Simulation summary

compound, symmetry, functional, result
GdSi2, I41/amd, r2SCAN meta-GGA, interband ε2 (0.5 eV) 102; interband ε2 (0.75 eV) 57; interband ε2 (1 eV) 46; interband ε2 (1.25 eV) 35; interband ε2 (1.5 eV) 27; interband ε2 (2 eV) 17
tetragonal Ti4Co4Ge7, I4/mmm, r2SCAN meta-GGA, interband ε2 (3 eV) 13; interband ε2 (5 eV) 14
YPd5As2, Immm, r2SCAN meta-GGA, interband ε2 (3 eV) 9.8; interband ε2 (5 eV) 5.8
hexagonal Hf3Rh2Zn3, P-62m, r2SCAN meta-GGA, interband ε2 (3 eV) 14; interband ε2 (5 eV) 9.0
hexagonal MgCrB4, P6/mmm, r2SCAN meta-GGA, interband ε2 (0.5 eV) 16; interband ε2 (0.75 eV) 15; interband ε2 (1 eV) 18; interband ε2 (1.25 eV) 22; interband ε2 (1.5 eV) 21; interband ε2 (2 eV) 14
tetragonal MnNiRhGe, I-4m2, r2SCAN meta-GGA, interband ε2 (3 eV) 13; interband ε2 (5 eV) 8.7
TiRhAu, Cmcm, r2SCAN meta-GGA, interband ε2 (3 eV) 20; interband ε2 (5 eV) 8.6
tetragonal Mg2Pd5As2, P4/mmm, r2SCAN meta-GGA, interband ε2 (3 eV) 8.9; interband ε2 (5 eV) 6.1